PbSnS<sub>2</sub> in Pmmn, #59 / r2SCAN / density 6.153 g/cm³ / mean distance to the nearest neighbour 2.773 Å / lattice constant a 4.140 Å / lattice constant b 5.916 Å / mean distance from the S site to its 6 nearest neighbours 2.981 Å; vs experiment: PbSnS2 (teallite, Pnma): density = 6.36 g/cm³ (measured on mineral)